DFT results

Ta5W11 (Pm) by r2SCAN+rVV10 → elastic shear modulus 127 GPa, Young's modulus (Y) 333 GPa
CuTaO3 (C2/m) by an optimally tuned hybrid (PBE-based, with a spin-orbit correction) → calculated smallest vertical gap minus fundamental gap at the optimally tuned hybrid level 0.04 eV
Mg6Pb2Si (Immm) by r²SCAN → volumetric mass density 4.40 g/cm^3, signed distance to the hull of all other phases (positive above) 13 meV/atom, cohesive energy (E_coh) 2.46 eV/atom
Na2ZnV2O7 (P-421m), (001) surface by r²SCAN → surface energy 0.3 J/m²
Ag2HgSiSe3S (Cm) by NEVPT2 → Co(II) ⁴T1(F) d–d band energy 0.69 eV, d–d excitation energy to the ⁴T_1(P) state of Co(II) 2.33 eV
hexagonal GdInO3, neutral vacant oxygen site by r²SCAN → total magnetic moment difference (cell with one vacancy minus perfect cell) 0.00 Bohr magnetons
CrVO4-type InVO4, neutral vacant oxygen site by r²SCAN → total magnetic moment difference (cell with one vacancy minus perfect cell) 0.00 Bohr magnetons
Nd3Fe3Sc2O12 (Ia-3d), (100) face by r2SCAN+U → surface energy 1.4 J/m²
Ba2PbO3 (P21/c) by r²SCAN → elastic shear modulus 24 GPa, Young's modulus (Y) 62 GPa
KPr2AgS4 (Cmcm) by r2SCAN+rVV10 → volumetric mass density 4.47 g/cm^3, signed distance to the hull of all other phases (positive above) 15 meV/atom
IrSi7O16 (C2) by r²SCAN → atomic volume 15 Å³ per atom
Ti3Ta2MoB4 (Amm2), (013) face by r²SCAN → surface energy 3.0 J/m²